[HSE] CaMg₄GeAs₂ (P3̄m1): calculated minimum vertical gap between the valence and conduction bands = 1.65 eV
[HSE] LaBi2Te2F2 (R-3m): calculated minimum vertical gap between the valence and conduction bands = 0.88 eV